{"compound": "CH3OH* → CH3O* + H* on Ru(10-15) with 1.2 nm⁻² of preadsorbed 1,3-cyclohexadiene", "system": "1.69 nm² cell, chd: 1,3-cyclohexadiene", "method": "harmonic transition-state theory on rev-vdW-DF2", "remark": "this method missed its lab check on clean surfaces' barriers; any barrier to entering the layer is left out", "decadic logarithm of the reactive sticking coefficient at 300 °C in the absence of blocking by the layer": -0.2}
{"compound": "splitting of surface-bound HI into hydrogen and iodine adatoms on the (110) face of molybdenum already carrying 2.7 CH2CHCH2 per square nanometer", "system": "lateral cell area: 1.12 nm²", "method": "harmonic transition-state theory on RPBE//rev-vdW-DF2", "remark": "any barrier to entering the layer is left out", "decadic logarithm of the reactive sticking coefficient at 300 °C in the absence of blocking by the layer": -4.3}
{"compound": "reaction Ir(EtCp)(chd)* → Ir(chd)* + (EtCp)* on Ir(111) precovered with 7.4 O per nm²", "system": "1.61 nm² cell, chd: 1,3-cyclohexadiene", "method": "harmonic transition-state theory on optB88-vdW//rev-vdW-DF2", "remark": "the same calculation in rev-vdW-DF2 missed its lab check on clean surfaces' barriers; any barrier to entering the layer is left out; only an estimate, as no saddle converged; may be too fast, as any rise to the separated fragments isn't counted", "decadic logarithm of the reactive sticking coefficient at 300 °C in the absence of blocking by the layer": -0.4}
{"compound": "surface reaction HCOOH(ads) → CHOH(ads) + O(ads) on Cp-covered Rh(111) (1.9 Cp nm⁻²)", "system": "lateral cell area: 1.57 nm²", "method": "harmonic transition-state theory on optB88-vdW//rev-vdW-DF2", "remark": "the same calculation in rev-vdW-DF2 missed its lab check on clean surfaces' barriers; any barrier to entering the layer is left out", "decadic logarithm of the reactive sticking coefficient at 300 °C in the absence of blocking by the layer": -6.0}